First-principles data

## LiBaAlF₆ (P2₁/c, No. 14), mobile holes (h⁺)
r²SCAN + spin-orbit coupling results
remark: The holes are so heavy that they may hop rather than move in bands, which the calculation assumes
300 K Seebeck coefficient when doped to 1e+18 carriers per cubic centimeter: 844 μV K⁻¹
300 K Seebeck coefficient when doped to 1e+19 carriers per cubic centimeter: 646 μV K⁻¹
300 K Seebeck coefficient when doped to 1e+20 carriers per cubic centimeter: 448 μV K⁻¹
300 K Seebeck coefficient when doped to 1e+21 carriers per cubic centimeter: 249 μV K⁻¹

## AgCu₂TaSe₄ (P4̄2m, No. 111)
r²SCAN and r²SCAN+rVV10 results
ordinary index of refraction no (E ⊥ c): 2.533
refractive index nc (E ∥ c): 2.412